TASK run on an O vacancy near the interface of amorphous HfO2 on amorphous Al2O3, 5.0 Å into the amorphous Al2O3 from interface 1 (remark: one site in one model; a metastable level in HSE06; includes a wider rearrangement of the stack; a lower state of another sort isn't counted; an unsure charge correction; a lower structure may be missing; the same calculation in HSE06 missed its lab check) finished: transition level above valence band of amorphous HfO2 (+2/+1) = 3.32 eV
LAK on r2SCAN geometries run on In-Ga-Zn oxide (amorphous, 5:1:6 metal atomic ratio), Ga atom (neighbours O at 1.82, 1.87 and 1.92 Å; H at 1.62 Å; nearest metal In at 2.96 Å; 1.62 Å from the defect) at an O vacancy holding one H (charge +1; as H on metal; the missing O was bonded to 3 In and 1 Ga; nearest metals Ga at 1.7 Å, In at 2.4 Å, In at 2.4 Å, In at 2.8 Å and Zn at 3.5 Å) (remark: such values missed their lab check; a learned potential made the glass) finished: quadrupole coupling C_Q of ⁷¹Ga = 18.1 MHz, field-gradient asymmetry η = 0.76
HSE06 on r2SCAN geometries run on In-Ga-Zn oxide (amorphous, 3:1:1 metal atomic ratio), O atom (bonded to 2 In, 1 Ga and 1 Zn; 2.62 Å from the defect) at an O vacancy holding two H (charge +2; as one H on metal and a hydroxyl; the missing O was bonded to 1 In and 2 Ga; nearest metals Ga at 1.9 Å, Ga at 2.2 Å, In at 2.8 Å, In at 3.4 Å and In at 3.5 Å) (remark: such values missed their lab check; a learned potential made the glass) finished: quadrupole coupling C_Q of ¹⁷O = -2.96 MHz
harmonic transition-state theory on RPBE//rev-vdW-DF2 run on SiH2I2* → SiHI2* + H* over Si-terminated tetragonal WSi2(112) in the presence of 4.8 CH3 per nm², surface cell area 1.24 nm² (remark: the surface itself rearranges; the layer rearranges into a higher form than its reference, and a lower one may exist; the reactant is unbound in this method, so this means little) finished: log10 of the forward rate constant in s⁻¹ (200 °C) = -8.7, log10 of the forward rate constant in s⁻¹ (300 °C) = -4.9, log10 of the forward rate constant in s⁻¹ (400 °C) = -2.3
rev-vdW-DF2 run on conversion of adsorbed CH3OH to adsorbed CH2OH plus adsorbed hydrogen on Ru(0001) covered beforehand by 1.3 DMBD per nm², 1.59 nm² cell, dmbd: 2,3-dimethylbutadiene (remark: not checked against measurements) finished: reaction energy (each species adsorbed separately) = -0.22 eV
harmonic transition-state theory on rev-vdW-DF2 run on reaction Al(CH3CH(CH2)CH3)I2* → AlI2* + CH3CH(CH2)CH3* on Al/Cu-terminated θ-CuAl2(101) (remark: this method missed its lab check on barriers) finished: log10 of the forward rate constant in s⁻¹ (200 °C) = 4.9, log10 of the forward rate constant in s⁻¹ (300 °C) = 6.2, log10 of the forward rate constant in s⁻¹ (400 °C) = 7.1, log10 of the backward rate constant in s⁻¹ (300 °C, per site at unit coverages) = 9.0, log10 of the reaction probability per collision from the gas (300 °C) = 0.0
HSE06-D3(BJ)//r2SCAN+rVV10 run on Cl-terminated Ge(001)-(2×1), reaction SiH3(g) + Cl* → SiH3Cl(g) (abstraction by a radical) at a surface Sn atom next to Ge, 2.56 nm² surface cell (remark: not checked against measurements) finished: reaction energy (from the separated reactants to the separated products) = -1.24 eV, reaction energy (from the separated reactants to the adsorbed products, before desorption) = -1.61 eV, desorption energy of the gaseous product = 0.37 eV
hybrid DFT (HSE06) run on sphalerite (ZnS), phosphorus on the zinc site (PZn) finished: distance from the P atom to its nearest neighbour, S (charge -1) = 2.30 Å, displacement of the P atom from the lattice site (charge -1) = 0.84 Å, distance from the P atom to its nearest neighbour, S (charge -2) = 2.28 Å, displacement of the P atom from the lattice site (charge -2) = 1.42 Å
r2SCAN+rVV10 on rev-vdW-DF2 geometries run on Si(111), with one OH on each top Si atom, ordered monolayer of the aminosilane C16H37NSi (O-H* + R-SiMe2(NMe2) → O-SiMe2R* + HNMe2, R = dodecyl) (remark: not checked against measurements; a small difference, which magnifies errors; at one density or more, includes a rearrangement of the surface) finished: reaction energy per added molecule (on going from 2.61 to 3.13 per nm², negative if favourable) = 0.0 eV
PBEsol on HSE06 geometries run on bixbyite In2O3, zinc–silicon defect pair (ZnIn–SiIn), charge +1, spin 1/2, on the In site with 6 O at a mean 2.19 Å and the In site with 6 O at a mean 2.19 Å, about C1 symmetry, nucleus: In with 6 O at 2.10 to 2.29 Å, 2.2 Å from the atom with the most spin (remark: a lower, rearranged state exists) finished: quadrupole coupling eQVzz/h of ¹¹⁵In = 125 MHz, net spin on the atom (in its Voronoi cell) = -0.002 electrons
ωB97M-V/C-PCM//B3LYP-D4 run on Al–N bond cleavage in Al(NH2)2(NH3)-NHAl(NH2)2(NH3) (a cluster model of AlN) by HCl in aqueous solution, 3 extra explicit H2O, [preassociated etchant] = 1 M, direct route, no adduct (remark: this method missed its lab check; the metal has fewer neighbors than in many solids, so may react far more easily than its film; the metal may hold too few waters; ωB97M-V's barriers on metals are below measured ones; forms with a further bridge, which can be much lower, were left out) finished: Gibbs energy barrier at 25 °C (largest rise from the reactants or any minimum reached first) = 105.8 kJ/mol, log10 of the Eyring rate per bond in s⁻¹ (25 °C, 1 mol/L of preassociated etchant) = -5.7
r2SCAN on HSE06 geometries run on ordered Hf0.5Zr0.5O2 in #7, lanthanum–aluminum defect pair (LaHf–AlHf), polar orthorhombic phase, Hf and Zr in alternate (001) planes, charge -1, spin 1/2, about C1 symmetry, nucleus: O with 1 Al at 1.88 Å, 1 Zr at 2.28 Å and 1 La at 2.60 Å, with the most spin (remark: this charge is never the stable one) finished: quadrupole coupling eQVzz/h of ¹⁷O = -9.03 MHz, net spin on the atom (in its Voronoi cell) = 0.584 electrons
DFT-PBEsol run on α-cristobalite SiO2(101) with 4.9 NH2 per nm², band of the symmetric N-H stretch of weakly hydrogen-bonded NH2 bonded to Si (the higher in wavenumber of 2 such; 3 modes per cell) at the reacting site before the step N-H* + HfCl4 → N-HfCl3* + HCl, 1.6 nm² cell (remark: not checked against measurements; one of several forms of this termination) finished: infrared intensity (per cell, field normal to the surface) = 0.6 km/mol
binary-encounter-Bethe (BEB) theory on G0W0 levels//ωB97X-D3(BJ) run on gaseous Ta(NtBu), name: (tert-butylimido)tantalum (remark: not checked against measurements) finished: total electron-impact ionization cross section at 50 eV = 20.6 Å², total electron-impact ionization cross section at 70 eV = 21.0 Å², total electron-impact ionization cross section at 100 eV = 20.0 Å², total electron-impact ionization cross section at 200 eV = 15.4 Å², total electron-impact ionization cross section at 500 eV = 8.88 Å², total electron-impact ionization cross section at 1000 eV = 5.34 Å²
HSE06 on r2SCAN+rVV10 geometries run on polar orthorhombic (Pca21) Hf0.5Zr0.5O2 with Y on 12.5% of the cation sites and compensating vacancies on 3.12% of the O sites, clamped to the polar phase's (111) plane at +2% biaxial strain, in its own lowest orientation, one quasi-random Hf14Zr14Y4O62 cell (remark: not checked against measurements; the polar phase is strongly distorted; the best-oriented polar phase is strongly distorted) finished: energy relative to the polar Pca21 film = 0.0 meV per formula unit
optB86b-vdW on r2SCAN geometries run on Si3 Ti5 in #193, rhodium in an interstitial position (Rh_i) (remark: not checked against measurements) finished: solution energy (against bulk Rh) = 0.24 eV
PBEsol on HSE06 geometries run on monoclinic ZrO2, nickel on the zirconium site (NiZr), charge +1, spin 1/2, about C1 symmetry, nucleus: Ni with 6 O at 1.84 to 2.05 Å, part of the defect, 1.93 Å from the atom with the most spin (remark: transition-metal guests' couplings missed their lab check; a lower, rearranged state exists; much of the isotropic part may be the PAW potential's error; the orbital term is left out, and may be large) finished: isotropic ⁶¹Ni hyperfine coupling a = 14.1 MHz
r2SCAN + one-dimensional multiphonon theory with HSE06 coupling run on beta-Si3N4 in P63/m, C on Si's site next to Ti on Si's site, net spin 0 μB at charge -2 and 1 μB at charge -3, in a metastable form at charge -2 (remark: it has rearranged away from the named sites; the repulsion is overstated; such values missed their lab check badly, and real capture can be far faster) finished: direct multiphonon capture cross-section at 300 K (electron capture at charge -2) = 1.9e-21 cm²
ωB97M-V//ωB97X-D3(BJ) run on the gas-phase dissociative electron attachment e⁻ + NbCl5(NHMe2) → NbCl4(NHMe2) + Cl⁻ (remark: not checked against measurements) finished: thermochemical threshold energy at 0 K = -0.86 eV
LAK on r2SCAN geometries run on F-43m phase of SiGe with V-for-Ge substitution at 6.25% of the Ge positions (doping level 1.5×10²¹ cm⁻³), ordered-alloy model without spin-orbit coupling, periodic arrangement of neutral dopant atoms, undoped bulk r2SCAN cell dimensions (remark: not checked against measurements) finished: Fermi level below the valence band edge (undoped host with as many holes in jellium) = 0.440 eV
optB88-vdW//rev-vdW-DF2 run on reaction Ta(Cp)* → Ta(cyclo[CCHCHCHCH])* + H* on Si-terminated TaSi2(10-12) precovered with 11.8 Si per nm², surface cell area 1.53 nm² (remark: the same calculation in rev-vdW-DF2 missed its lab check on clean surfaces' barriers) finished: activation barrier from the adsorbed reactant = 2.16 eV, reverse activation barrier from the separately adsorbed products = 1.94 eV, energy of the transition state less that on the clean surface, both relative to the gas = -0.13 eV
r2SCAN + harmonic transition-state theory run on an extra H atom in amorphous TaC, mean over cells, no tunneling (remark: not checked against measurements; the glass itself settled at a site, which makes this unsure; for H in metallic glasses such barriers are mostly above the measured ones; a learned potential made the glass; may be off by several orders of magnitude) finished: log10 of the diffusivity in m²/s (25 °C) = -33.0, log10 of the diffusivity in m²/s (100 °C) = -27.6, log10 of the diffusivity in m²/s (400 °C) = -18.1
hybrid DFT (HSE06) run on monoclinic HfO2, lithium–tin defect pair (Li_i–Sn_Hf), spin state with total moment 0 μB for defect charge +1 and 1 μB for defect charge 0 (remark: one charge is never the lowest (negative U)) finished: transition level above valence band (+1/0) = 4.56 eV, transition level below conduction band (+1/0) = 1.16 eV
r2SCAN+rVV10 run on substitutional S on the O site near the interface of amorphous Al2O3 on monolayer MoS2, 6.6 Å into the amorphous Al2O3 from interface 1, at a site bonded to 3 Al, Fermi level at the VBM of monolayer MoS2, against orthorhombic S8 and O2 molecules (remark: one site in one model; includes a wider rearrangement of the stack; not checked against measurements) finished: formation energy (charge +2) = 3.32 eV